At the r²SCAN+rVV10 level, BaSr2GaS4Cl in I4/mcm shows a net magnetic moment of 0.00 μB/atom.

At the r²SCAN level, K16O7(O2) in Immm shows a net magnetic moment of 0.00 μB/atom.

According to r²SCAN, Zr5Ir3S in P63/mcm has a net magnetic moment of 0.00 μB/atom.

According to r²SCAN, SrPdIn in Pnma has a net magnetic moment of 0.00 μB/atom.

At the r²SCAN level, Li4Cd5V8O27 in P3 shows a net magnetic moment of 0.00 μB/atom.

At the r²SCAN level, Be2BrF3 in Ima2 shows a net magnetic moment of 0.00 μB/atom.

According to r²SCAN, LaPd3Ga2 in P6/mmm has a net magnetic moment of 0.00 μB/atom.

At the r²SCAN level, MgPd2Sn2 in P3m1 shows a net magnetic moment of 0.00 μB/atom.

According to r²SCAN+rVV10, Rb6Zn2Te7 in Cmmm has a net magnetic moment of 0.00 μB/atom.

According to HSE06+D3, SbSBr in C2/m has a net magnetic moment of 0.00 μB/atom.

According to r²SCAN+rVV10, BaNb2WSe6 in P-62m has a net magnetic moment of 0.00 μB/atom.

According to HSE06+D3, LiScIn2F6 in Fm-3m has a net magnetic moment of 0.00 μB/atom.

According to r²SCAN, TiPd2 in I4/mmm has a net magnetic moment of 0.00 μB/atom.

At the PBE level, Ca2As in I4/mmm shows a net magnetic moment of 0.00 μB/atom.

At the r²SCAN level, Li2PbSn2 in I4mm shows a net magnetic moment of 0.00 μB/atom.

At the LDA level, BeAlB2 in Cmcm shows a net magnetic moment of 0.00 μB/atom.

At the r²SCAN level, LuTaN2 in R3m shows a net magnetic moment of 0.00 μB/atom.

According to r²SCAN, Na5Ir2HF12 in P1 has a net magnetic moment of 0.00 μB/atom.

According to r²SCAN+rVV10, MgB4O7 in R-3 has a net magnetic moment of 0.00 μB/atom.

At the r²SCAN level, HfCu4Be in R3m shows a net magnetic moment of 0.00 μB/atom.

According to r²SCAN, La2YBi3Te2 in I4/mmm has a net magnetic moment of 0.00 μB/atom.

At the r²SCAN+rVV10 level, Zr2NI2 in P-3m1 shows a net magnetic moment of 0.00 μB/atom.

According to r²SCAN, Fe7GaN8 in F-43m has a net magnetic moment of 0.00 μB/atom.

At the r²SCAN+rVV10 level, Rb5Ag3Cr4O16 in P-3m1 shows a net magnetic moment of 0.00 μB/atom.